Computed values

Task: estimate the DFT (r2SCAN) result for the plutonium monosulphide (01-12) surface [R-3m] (terminated by PuS over PuS).
Answer: moment within spheres of topmost atoms (Pu) 4.93 μB

Task: estimate the DFT (r2SCAN) result for the Y$_{2}$FeGaC (110) surface [P4/mmm] (terminated by half a layer of Y over FeGaC).
Answer: moment within spheres of topmost atoms (Fe) 2.21 μB

Q: What does DFT (r2SCAN) give for the D023 MnPd$_{3}$ (114) surface [I4/mmm] (terminated by MnPd$_{3}$ over MnPd$_{3}$)?
A: The moment within spheres of topmost atoms (Mn) is 4.30 μB.

Q: What does DFT (r2SCAN) give for the uranium oxide selenide (001) surface [P4/nmm] (terminated by Se over U)?
A: The moment within spheres of topmost atoms (U) is 1.79 μB.